Computed values

| Formula | Case | Functional | Remark | Result |
|---|---|---|---|---|
| clean Si(100)-p(2×2) with buckled dimers | surface Si atom (bonded to 3 Si, and to O of the adsorbate; 0.3 Å below the adsorbate-free surface's top heavy atom; one of 2 alike) beside reacted MoO2Cl2 (split into ClMoO2 (on Si) and Cl (on Si)), coverage 0.85 per nm² | r2SCAN ΔSCF on r2SCAN+rVV10 geometries | its lab check passed, but had no case like this; other products may be lower | Si 2p3/2 core ionization energy (relative to the vacuum level of the surface with no adsorbate, calibrated using one experimental peak) 104.98 eV; Si 2p3/2 CLS relative to the substrate component 0.74 eV; Si 2p3/2 XPS shift due to initial-state effects, measured from the substrate's own peak 0.52 eV; final-state (screening) contribution to the Si 2p3/2 binding energy shift from the substrate line 0.22 eV |
| adsorbate-free (-111) face of monoclinic-phase HfO2 | band of the antisymmetric C-H stretch of CH3 bonded to N (the highest in wavenumber of 3 such; 2 modes per cell) at the reacting site after the step SiMe2(NMe2)2 → SiMe2(NMe2)* + NMe2*, 1.3 nm² cell | PBEsol | not checked against measurements; the product may have lower forms | IR intensity per cell from the dynamic dipole normal to the surface 3.8 km/mol |